compound & symmetry & case & experiment & theory & remark & result \\
\hline
Sr$_4$O$_3$ & P4/nmm & - & - & DFT-r2SCAN & - & largest atomic moment 0.11 μB; magnetisation 0.02 T; size of the spin polarisation at Fermi level 21 % \\
antimony(III) fluoride (SbF$_3$) & P4/nmm & no spin & - & r2SCAN+rVV10 & - & calculated least direct gap 3.74 eV \\
ZnZrO3 & P21 & - & - & DFT-r2SCAN & - & volume 11.7 Å³/atom \\
AuIrHf$_2$Ge$_2$ & P2$_1$/m & - & - & DFT-r2SCAN & - & shear modulus 77 GPa; Young's modulus 202 GPa \\
DyPtAu & P-62m & (11-21) surface, another cut & - & DFT-r2SCAN & - & surface energy 1.22 J/m2 \\
Ti3Fe3N & Fd-3m & (100) surface & - & DFT-r2SCAN & - & surface energy 2.88 J/m2 \\
(101)-oriented MnBaO$_2$ surface & I$\bar{4}$2d & - & - & DFT-r2SCAN & perhaps lowered by a distortion & surface energy 0.68 J/m2 \\
Mn$_2$SiO$_5$ & Pnnm & - & - & r2SCAN+U & - & formation energy -2.41 eV/atom \\
Th6Ir2O8H9 & P4/m & - & - & r2SCAN+rVV10 & - & bulk modulus 158 GPa \\
CuBa$_5$C$_2$O$_2$ & C2/m & - & - & DFT-r2SCAN & - & formation energy -1.09 eV/atom \\
GeBPO$_5$ & C2/c & - & - & r2SCAN+rVV10 & - & volume 11.7 Å³/atom \\
Sc$_4$CS$_4$ & C2/m & - & - & DFT-r2SCAN & - & net magnetic moment 0.00 μB/atom \\
FeB-type titanium monosilicide & Pnma & - & - & DFT-PBEsol & - & net magnetic moment 0.00 μB/atom \\
Sc$_3$AsO$_6$ & P$\bar{3}$m1 & - & - & r2SCAN+rVV10 & - & density 4.10 g/cm³; energy above competing phases 293 meV/atom; cohesive energy 6.25 eV/atom \\
Be$_6$MgC$_2$N$_2$ & P$\bar{4}$m2 & - & - & DFT-r2SCAN & - & net magnetic moment 0.00 μB/atom \\
Ti$_3$LaO$_6$ & P6$_3$/mcm & - & - & r2SCAN+U & - & largest atomic moment 0.65 μB; magnetisation 0.00 T; lead of parallel spins over the best other order -1 meV per magnetic atom \\
Ag$_3$Co$_3$Sb$_4$ & Pm & - & - & r2SCAN+rVV10 & - & volume 17.7 Å³/atom \\
Ce2MnSe4 & P2_1 & - & - & a test of r2SCAN's magnetic order (no splitting calculated) & not an altermagnet, but too close in energy to one to be ranked & mean altermagnetic splitting in HSE06 0.000 eV \\
LaGeO2(PO4) & P2_1/c & - & - & r2SCAN+rVV10 & - & volume 13.3 Å³/atom \\
Cu2Co3O5 & P-3m1 & - & - & r2SCAN+U & - & largest atomic moment 2.32 μB; magnetisation 0.00 T; lead of parallel spins over the best other order -123 meV per magnetic atom \\
(100)-oriented Ga$_4$Fe$_2$Mo surface & I4/mmm & - & - & DFT-r2SCAN & - & surface energy 1.73 J/m2 \\
OsNbO4 & P21212 & - & - & DFT-r2SCAN & - & largest atomic moment 0.43 μB; magnetisation 0.00 T; lead of parallel spins over the best other order -31 meV per magnetic atom \\
ScFeRu2B2 & P-6m2 & - & - & DFT-r2SCAN & - & bulk modulus 168 GPa \\
Ga$_3$LaO$_6$ & Pnma & - & - & DFT-r2SCAN & - & net magnetic moment 0.00 μB/atom \\
(11$\bar{2}$0)-oriented CuPt-ordered InSb$_{0.5}$As$_{0.5}$ surface & - & - & - & r2SCAN+rVV10 & - & ionization energy 4.86 eV \\
Ti3MoN5 & C2/m & - & - & DFT-r2SCAN & - & volume 10.3 Å³/atom \\
aluminium oxide (Al$_2$O$_3$) & P$\bar{1}$ & - & Al2O3 (phase not stated): density = 3.98 g/cm³, cohesive energy = 3077 kJ/mol (298 K, atomisation enthalpy at 25 C, from thermochemical cycle) & DFT-r2SCAN & - & density 3.83 g/cm³; cohesive energy 6.40 eV/atom \\
K5Ti6Te12 & Cm & (13-3) surface & - & r2SCAN+rVV10 & - & surface energy 0.36 J/m2 \\
RuCu$_6$O$_8$ & P$\bar{1}$ & - & - & DFT-r2SCAN & - & density 6.05 g/cm³; cohesive energy 4.29 eV/atom \\
MgAl2ZrN4 & R-3m & - & - & DFT-HSE06 & - & calculated least direct gap 3.09 eV; calculated band gap with spin-orbit coupling 2.71 eV \\
ZnGaBiSe & P3m1 & - & - & r2SCAN+D4 & - & bulk modulus 51 GPa \\
SrN2 & Immm & - & - & DFT-r2SCAN & - & net magnetic moment 0.00 μB/atom \\